Simulation summary

Within r2SCAN+rVV10, trigonal CsZr<sub>5</sub>N<sub>6</sub> in #164 is found to have a shear modulus of 101 GPa and a Young's modulus of 256 GPa.